[HSE06] gallium nitride (GaN), As incorporated on the N sublattice next to Cd incorporated on the Ga sublattice (AsN–CdGa), global-minimum configuration found for each charge state (remark: the pair may not be bound; its two charges lie on unlike sites or axes; not checked against measurements): (-1/0) thermodynamic transition level above the valence band edge = 1.59 eV, ∂(ε(0/-1) − E_VBM)/∂P = 9 meV/GPa, rate of change with pressure of E_C − E_T for the (0/-1) level = 29 meV/GPa
[HSE06] MgZn7Se8 (F-43m), Pd on Mg's site, an ordered alloy (remark: less sure for a partly filled d or f shell; the host's gap may be too narrow): (0/+1) thermodynamic transition level above the valence band edge = 0.46 eV, (0/+1) thermodynamic transition level below the conduction band edge = 2.03 eV, (-1/0) thermodynamic transition level above the valence band edge = 1.39 eV, (-1/0) thermodynamic transition level below the conduction band edge = 1.10 eV
[HISS] α-quartz silica (P3_221, No. 154), F incorporated on the O sublattice next to an O vacancy defect (FO–VO), M_tot = 1 μ_B at q = 0, M_tot = 0 μ_B at q = -1, metastable state at q = 0 (remark: it has rearranged away from the named sites; this method missed its lab check): (-1/0) thermodynamic transition level above the valence band edge = 5.09 eV, (-1/0) thermodynamic transition level below the conduction band edge = 3.88 eV
[DD-PBE0 on r²SCAN geometries] silver interstitial in amorphous Zn2SiO4, lowest-energy site per supercell, averaged over supercells (remark: not checked against measurements; a learned potential made the glass): (+1/+2) thermodynamic transition level above the valence band edge = 1.13 eV
[HSE06] hafnium silicate (HfSiO4) (I4_1/amd, No. 141), Ag incorporated on the Si sublattice (AgSi) (remark: less sure for a partly filled d or f shell; the host's gap may be too narrow): (-1/+1) thermodynamic transition level above the valence band edge = 1.72 eV, (-1/+1) thermodynamic transition level below the conduction band edge = 5.52 eV, (-2/-1) thermodynamic transition level above the valence band edge = 3.05 eV, (-2/-1) thermodynamic transition level below the conduction band edge = 4.19 eV, (-3/-2) thermodynamic transition level above the valence band edge = 4.30 eV, (-3/-2) thermodynamic transition level below the conduction band edge = 2.94 eV
[HSE06] tetragonal perovskite BTO, As incorporated on the O sublattice (AsO), 1b site, CN = 2 (Ti), d_avg = 2.05 Å (remark: the perfect host is probably unstable at 0 K; an unsure finite-size correction; the host's gap is unsure; not checked against measurements): (+5/+7) thermodynamic transition level above the valence band edge = 1.31 eV, (+5/+7) thermodynamic transition level below the conduction band edge = 2.04 eV
[DD-r²SCAN] diamond cubic Si (Fd-3m), Zn on Si's site next to interstitial C, net spin 1 μB at charge +1 and 0 μB at charge 0 (remark: it has rearranged away from the named sites; the same atoms are lower as another defect): (0/+1) thermodynamic transition level above the valence band edge = 0.33 eV, (0/+1) thermodynamic transition level below the conduction band edge = 0.82 eV
[DD-RSH-CAM] ordered In0.25Al0.75As (P-43m, No. 215), Hf incorporated on the Al sublattice (HfAl), alloy with ordered site occupancies (remark: spin-orbit coupling matters here, and is left out; less sure for a partly filled d or f shell; this method missed its lab check): (0/+1) thermodynamic transition level above the valence band edge = 1.68 eV, (0/+1) thermodynamic transition level below the conduction band edge = 0.58 eV
[HSE06] B20 ruthenium monosilicide, interstitial Ag atom (Ag_i) (remark: an unsure finite-size correction; a lower state may be missing; the guest may have taken a host atom's site; spin-orbit coupling matters here, and is left out; less sure for a partly filled d or f shell; a charge may not be stable; this method missed its lab check): (0/+1) thermodynamic transition level above the valence band edge = 0.34 eV, (0/+1) thermodynamic transition level below the conduction band edge = 0.41 eV
[r²SCAN+rVV10+SOC] OH on Se's site in free-standing monolayer SnSe (puckered) (remark: such values missed their lab check): (-1/+1) thermodynamic transition level above the valence band edge = 0.86 eV, (-1/+1) thermodynamic transition level below the conduction band edge = 0.44 eV, ε(+1/-1) − E_vac = -3.79 eV
[DD-RSH-CAM] HfZrO4 (Cmmm), Co on Hf's site (remark: less sure for a partly filled d or f shell; a charge may not be stable; this method missed its lab check): (0/+1) thermodynamic transition level above the valence band edge = 1.43 eV, (0/+1) thermodynamic transition level below the conduction band edge = 5.10 eV, (-1/0) thermodynamic transition level above the valence band edge = 1.62 eV, (-1/0) thermodynamic transition level below the conduction band edge = 4.90 eV
[r²SCAN+rVV10] Al adatom on a freestanding 1T-phase SnS2 monolayer (remark: the adatom has sunk in, nearly as a split interstitial; such values missed their lab check): (+1/+2) thermodynamic transition level above the valence band edge = -0.17 eV, (+1/+2) thermodynamic transition level below the conduction band edge = 2.13 eV, ε(+2/+1) − E_vac = -7.29 eV
[r²SCAN] zinc-blende InP (F-43m), Se on P's site next to a vacancy of In, in its lowest form at each charge: (-2/-1) thermodynamic transition level above the valence band edge = 0.48 eV, ∂(ε(-1/-2) − E_VBM)/∂P = -23 meV/GPa, rate of change with pressure of E_C − E_T for the (-1/-2) level = 108 meV/GPa
[r²SCAN] 4H-silicon carbide, C-on-Si antisite next to P incorporated on the Si sublattice (CSi–PSi), Si(k) and Si(k) sites, total magnetization 0 μ_B (q = +1) and 1 μ_B (q = 0) (remark: one charge is never the lowest (negative U); this method missed its lab check): (0/+1) thermodynamic transition level above the valence band edge = 2.46 eV, (0/+1) thermodynamic transition level below the conduction band edge = 0.15 eV
[HSE06] ordered AlSb0.125As0.875 (F-43m, No. 216), Pd incorporated on the Al sublattice (PdAl), ordered alloy, 16e site, 3 As + 1 Sb neighbours at a mean 2.49 Å (remark: less sure for a partly filled d or f shell; a charge may not be stable; a lower state may be missing): (-2/-1) thermodynamic transition level above the valence band edge = 1.55 eV, (-2/-1) thermodynamic transition level below the conduction band edge = 0.11 eV
[DD-RSH-CAM] ordered Mg0.5Zn0.5Se (P-4m2, No. 115), Be incorporated on the Zn sublattice (BeZn), alloy with ordered site occupancies (remark: a charge may not be stable): (0/+2) thermodynamic transition level above the valence band edge = 0.23 eV, (0/+2) thermodynamic transition level below the conduction band edge = 3.52 eV
[HSE06 on r²SCAN geometries] an extra Ge atom in amorphous AlN, mean over cells' lowest sites (remark: not checked against measurements; a learned potential made the glass; a charge between them is left out, as it didn't stay on the guest): (+2/+4) thermodynamic transition level above the valence band edge = 0.64 eV
[HISS] theta-aluminum oxide, N incorporated on the O sublattice (NO), 3-coordinate O site, mean O–Al bond length 1.79 Å, spin-only moments 1 μB (charge 0) and 0 μB (charge -1), charge -1 in a higher-lying local minimum (remark: this method missed its lab check): (-1/0) thermodynamic transition level above the valence band edge = 4.03 eV, (-1/0) thermodynamic transition level below the conduction band edge = 3.80 eV
[HSE06] MgO (Fm-3m), Al on Mg's site next to F on O's site, in its lowest form at each charge (remark: the pair may not be bound; not checked against measurements): (0/+2) thermodynamic transition level above the valence band edge = 5.92 eV, ∂(ε(+2/0) − E_VBM)/∂P = 28 meV/GPa, rate of change with pressure of E_C − E_T for the (+2/0) level = 36 meV/GPa
[G0W0@r²SCAN + r²SCAN relaxation energies] Si2CN4 (Aea2), interstitial Ti (remark: a lower state may be missing; less sure for a partly filled d or f shell; the host's gap may be too narrow; not converged with the cell's size; not checked against measurements): (0/+1) thermodynamic transition level above the valence band edge = 3.32 eV, (-1/0) thermodynamic transition level above the valence band edge = 4.41 eV, (-2/-1) thermodynamic transition level above the valence band edge = 4.86 eV
[HSE06] ferroelectric orthorhombic hafnia, Mg incorporated on the Hf sublattice next to Sc incorporated on the Hf sublattice (MgHf–ScHf), global-minimum configuration found for each charge state (remark: the pair may not be bound; its two charges lie on unlike sites or axes; not checked against measurements): (-3/-1) thermodynamic transition level above the valence band edge = 1.71 eV, ∂(ε(-1/-3) − E_VBM)/∂P = 6 meV/GPa, rate of change with pressure of E_C − E_T for the (-1/-3) level = 3 meV/GPa
[HSE06] zeta-niobium(V) oxide, Ba incorporated on the Nb sublattice (BaNb) (remark: the host's gap is unsure): (-3/-1) thermodynamic transition level above the valence band edge = 2.25 eV, (-3/-1) thermodynamic transition level below the conduction band edge = 1.83 eV
[DD-r²SCAN] rhombohedral LaAlO3 (R-3c), vanadium (V, which isn't a vacancy) on Al's site, net spin 1 μB at charge +1 and 2 μB at charge 0: (0/+1) thermodynamic transition level above the valence band edge = 2.97 eV, (0/+1) thermodynamic transition level below the conduction band edge = 3.28 eV
[DD-r²SCAN] aluminum nitride (AlN), Ca incorporated on the Al sublattice next to a N vacancy defect (CaAl–VN), global-minimum configuration found for each charge state (remark: not checked against measurements): (+1/+2) thermodynamic transition level above the valence band edge = 1.87 eV, ∂(ε(+2/+1) − E_VBM)/∂P = -11 meV/GPa, rate of change with pressure of E_C − E_T for the (+2/+1) level = 55 meV/GPa